At the HSE06@PBE level, WMo3S8 (Pmm2) (+1.5% biaxial strain in the (010) plane) shows a calculated smallest direct gap of 1.888 eV.
According to DFT-HSE06, InGaAl2N4 (P-42m) has a calculated smallest direct gap of 3.124 eV.
At the GW (G₀W₀@PBE) level, Y2AlBN4 (Pm) shows a calculated smallest direct gap of 1.294 eV.
According to HSE06@PBE, rhombohedral Sn$_{2}$CdMgO$_{6}$ (R3) has a calculated smallest direct gap of 3.475 eV.